First-principles data

According to PBEsol + Boltzmann transport, thin melt-quenched TiN liner on MnP-type PdSi(010) (44×10¹⁸ atoms/m² layer, arithmetic mean of 2 samples, lateral supercell area 137 Å²) (remark: the same calculation in r2SCAN missed its lab check on pure metals; a learned potential made the layer; so thin a layer can crystallize, which makes the result depend on the cell; a lower electronic state was found but not used) has a diffusivity of surface scattering, 1 - p (0 if perfectly specular) of 0.909, a (ρ_film − ρ0)·t/2 for a thick film with two identical surfaces, averaged over current directions of 21.27 μΩ cm nm, a Δρ·d per surface, thick-film limit, I ∥ [100] of 15.60 μΩ cm nm and a Δρ·d per surface, thick-film limit, I ∥ [001] of 26.97 μΩ cm nm.

At the r²SCAN+SOC + Boltzmann transport with a constant relaxation time level, cubic Laves phase Mo2Hf (cell and coordinates from the r²SCAN meta-GGA) (remark: the same calculation in r2SCAN missed its lab check on Hall coefficients for a constant mean free path) shows a weak-field ordinary Hall coefficient at 295 K of 1.04 ×10⁻¹⁰ m³/C.

According to HSE06-D3(BJ)//r²SCAN+rVV10, the reaction SiH3Me → SiH2Me* + H* (SiH3Me = methylsilane) on amorphous HfO2 with 6.7 OH per 100 Å² of surface (slab cell with a surface area of 1.19 nm²) (remark: not checked against measurements; one patch of a glass that a learned potential made; the product is barely a minimum) has a ΔE_rxn (separated reactants → adsorbed products) of 0.09 eV.

At the LDA on PBEsol geometries level, amorphous Mo80N20 (melt-quenched) (remark: a learned potential made the glass) shows a DOS at the Fermi level of 0.71 states/(eV atom).

At the r²SCAN level, an O atom (bonded to 2 In and 1 Zn; 3.80 Å from the defect) at an O vacancy holding two H (charge +2; as one H on metal and a hydroxyl; the missing O was bonded to 2 In and 2 Zn; nearest metals In at 1.9 Å, In at 2.1 Å, Zn at 2.4 Å, Zn at 3.1 Å and Ga at 3.6 Å) in InGaZnO4 (amorphous, low density, 5.53 g/cm³) (remark: not checked against measurements; a learned potential made the glass; without the cell's charged background, about 0.2 eV higher per unit of positive charge; with the core hole its sign may differ) shows an initial-state contribution to the O 1s binding energy shift from the average over O atoms in the defect-free film of -0.25 eV and a defect-induced initial-state shift in the O 1s binding energy of the same atom of 0.20 eV.

According to ωB97X-D3(BJ), the addition reaction WO2Cl2 + Si2H6 → WO(SiH3O)(SiH3)Cl2 in the gas phase has a product-state d_Si–Si of the scissile bond after cleavage of 3.61 Å, a Mayer BO of the ruptured Si-Si bond at the product geometry of 0.00, a W–Si internuclear separation for the product's new bond of 2.56 Å, a W–Si Mayer bond order in the product (new bond) of 0.92, a Si–O internuclear separation for the product's new bond of 1.67 Å and a Si–O Mayer bond order in the product (new bond) of 0.95.

At the RPBE//rev-vdW-DF2 level, the reaction dmbd* → CH3C(CH2)C(CH2)CH2* + H* on Ru/Si-terminated CsCl-type RuSi(110) (dmbd: 2,3-dimethylbutadiene) (remark: not checked against measurements) shows a ΔE_rxn (species adsorbed separately) of 0.74 eV.

According to r²SCAN+rVV10//rev-vdW-DF2, the reaction Sc(MeCp)2* → Sc(cyclo[C(CH2)CHCHCHCH])(MeCp)* + H* on Sc/Si-terminated ScSi(010) (axes c < a < b) (remark: this method puts whole depositions too far uphill) has a ΔE_rxn (species adsorbed separately) of 0.05 eV.

At the transition-state theory on ωB97M(2)//PBE0-D3(BJ) level, the gas-phase reaction Ga(iPr)3 + HF → Ga(iPr)2F + C3H8 (remark: not checked against measurements; the barrier from the reactants' complex may be much higher) shows a common logarithm of the pseudo-unimolecular rate constant in s⁻¹ at 200 °C with the co-reactant at 100 Pa of 1.3, a common logarithm of the pseudo-unimolecular rate constant in s⁻¹ at 300 °C with the co-reactant at 100 Pa of 1.6 and a common logarithm of the pseudo-unimolecular rate constant in s⁻¹ at 400 °C with the co-reactant at 100 Pa of 1.8.

According to LAK on r²SCAN geometries, an O atom (bonded to 3 Ga; 3.18 Å from the defect) at an O vacancy holding one H (charge +1; as H on metal; the missing O was bonded to 3 Ga; nearest metals Ga at 1.7 Å, Ga at 2.5 Å, Ga at 2.6 Å, Ga at 3.6 Å and Ga at 3.6 Å) in amorphous Ga2O3 (a-Ga2O3) (remark: such values missed their lab check; a learned potential made the glass; includes a lasting rearrangement of the glass; the sign means little, as η is near 1) has a ¹⁷O quadrupole coupling constant (C_Q) of 3.47 MHz.

According to HSE06, an interstitial titanium atom in hexagonal La2O3 (atoms exchanged with reservoirs of the pure elements) (remark: a lower state may be missing; a hybrid suits this metal reservoir poorly; not checked against measurements) has a midgap formation energy of -0.58 eV, an equilibrium charge state for a mid-gap Fermi level of 4 e, a charge-state +4 formation energy (EF at the VB maximum) of -11.13 eV, a charge-state +2 formation energy (EF at the VB maximum) of -4.99 eV, a charge-state +1 formation energy (EF at the VB maximum) of -1.02 eV and a charge-state -2 formation energy (EF at the VB maximum) of 13.71 eV.

According to transition-state theory with Eckart tunneling on PBE0-D3(BJ)//ωB97X-D3(BJ), the gas-phase reaction Si(OCH3)3(CH2CH2CH3) + cyclo[NHSiH2NHSiH2] → Si(OCH3)2(CH2CH2CH3)(cyclo[NSiH2NHSiH2]) + CH3OH (second reactant: a molecular model of a silazane ring of two Si; surface modeled: silicon nitride) (remark: not checked against measurements; a structure keeps a stray imaginary mode) has a log10 k at 100 °C (high-pressure limit, k in cm³ molecule⁻¹ s⁻¹) of -31.7, a log10 k at 200 °C (high-pressure limit, k in cm³ molecule⁻¹ s⁻¹) of -28.5, a log10 k at 300 °C (high-pressure limit, k in cm³ molecule⁻¹ s⁻¹) of -26.4 and a log10 k at 400 °C (high-pressure limit, k in cm³ molecule⁻¹ s⁻¹) of -24.8.

According to r²SCAN + Boltzmann transport, CaF2-type CoSi2(110) with a single adsorbed F atom per supercell (simulation cell covering 120 Å² of surface) (remark: this method missed its lab check on pure metals; the bare face reconstructs in this cell) has a diffusivity of surface scattering, 1 - p (0 if perfectly specular) of 0.592, a (ρ_film − ρ0)·t/2 for a thick film with two identical surfaces, averaged over current directions of 10.26 μΩ cm nm, a Δρ·d per surface, thick-film limit, I ∥ [1-10] of 9.12 μΩ cm nm, a Δρ·d per surface, thick-film limit, I ∥ [001] of 11.47 μΩ cm nm, a cross section for diffuse scattering per defect of 35.0 Å² and an increase in ρt over the clean surface, normalized to 1 defect per nm² of 6.08 μΩ cm nm.

According to CCSD(T)//ωB97X-D3(BJ), gaseous SnClI (name: chloroiodotin) (remark: not checked against measurements) has a vertical ionization potential of 9.39 eV, an ionization energy (adiabatic) of 9.23 eV and an AEA of 1.76 eV.

At the rev-vdW-DF2 level, the surface reaction OCHNCHO_ads → CHNCHO_ads + O_ads on single-crystal Cu(111) (remark: not checked against measurements) shows a ΔE_rxn (species adsorbed separately) of 1.89 eV.

According to r²SCAN, wurtzite-structure ZnO with an overall cation-site Mg fraction of 50% and the dopants placed only in every other basal plane (relaxed lattice, Zn24Mg24O48 simulation cell) (remark: not checked against measurements) has an open-circuit LA velocity along c, vL^D of 7.07 km/s.